Formula  Symmetry  Case  Functional  Result
CdO  Fm-3m, No. 225  O-site As, 12.5% As  DFT-r2SCAN  density of states within about 0.4 eV of the Fermi level 0.280 states/eV per atom
Ta5Mo4Ni  P4/mmm, No. 123  (101) slab, 9.4 Å film  v2-sregTM  work function 3.68 eV
IrTe5  C2/m, No. 12  (010) slab, 10.2 Å film  MS1  work function 4.79 eV
RaMg2S3  Immm  -  DFT-HSE06  lattice constant a 4.190 Å; lattice constant b 5.238 Å; lattice constant c 12.99 Å; density 4.319 g/cm³; mean distance to the nearest neighbour 2.629 Å; shortest distance between two atoms 2.471 Å